| compound | space group | functional | result |
|---|---|---|---|
| triclinic Zn7Au4Mn | #2 | DFT (r2SCAN) | Zn–Zn nearest-neighbor distance 2.60 Å; nearest-neighbour Au–Zn distance 2.63 Å; nearest-neighbour Mn–Zn distance 2.72 Å |
| monoclinic Cd(H2PO4)2·2H2O | #14 | r2SCAN+rVV10 | DOS effective mass m*_DOS (holes) 13 m₀; hole effective density of states (Nv) at room temperature 1.2e+21 cm⁻³; ΔE(VB1–VB2) 0.00 eV |
| SrNi2P3 | P21/c | r2SCAN + spin-orbit coupling | SOC-induced valence-band spin splitting 0.00 meV; α (VB spin splitting) 0.00 eV Å; spin splitting of the conduction band 0.00 meV; spin-splitting coefficient αCB 0.00 eV Å |
| trigonal Al2Cu3PdZr2 | #156 | DFT (r2SCAN) | R at λ = 450 nm 47 %; R at λ = 550 nm 49 %; R at λ = 633 nm 49 %; R at λ = 650 nm 48 % |
| rhombohedral CrMnTe3 | #148 | hybrid DFT (HSE06) | computed E_gap 0.00 eV |
| orthorhombic Ag2K2SiS4 | #70 | DFT (r2SCAN) | Bader volume averaged over K sites 21.7 Å3; Bader volume averaged over Ag sites 23.4 Å3; Bader volume averaged over Si sites 5.9 Å3; Bader volume averaged over S sites 31.1 Å3 |
| LaScO3 | R-3c | GW (G₀W₀@r2SCAN) | QP weight at the VBM 0.77; quasi-particle pole strength at the conduction band bottom 0.80 |
| cubic ScLa6Se8 | #225 | r2SCAN+rVV10 | La 5d partial density of states at the Fermi level per eV per La atom 0.68; La 4f partial density of states at the Fermi level per eV per La atom 0.16; Sc 3d partial density of states at the Fermi level per eV per Sc atom 1.62; Se 4p partial density of states at the Fermi level per eV per Se atom 0.055 |
| monoclinic Ta2Ba2S7 | #12 | r2SCAN+rVV10 | Ba 5p orbital occupancy per atom 6.0; DOS-weighted average of E − E_VBM over occupied Ba 5p states -12.13 eV; Ta 5d orbital occupancy per atom 3.6; S 3p orbital occupancy per atom 4.8; DOS-weighted average of E − E_VBM over occupied S 3p states -1.80 eV |
| Ba2Zn2Ge | C2/m | DFT (r2SCAN) | elastic constant C11 56.6 GPa; elastic constant C12 16.4 GPa; elastic constant C13 19.1 GPa; elastic constant C22 64.4 GPa; elastic constant C23 16.3 GPa; elastic constant C33 46.5 GPa |
| triclinic C16H13N3O4S2 | #2 | r2SCAN+rVV10 | V/N 10.1 Å³/atom |
| Sc2MgHf | P4/mmm | DFT (r2SCAN) | ρλ figure of merit along the worst transport axis 74.3 ×10⁻¹⁶ Ω m² |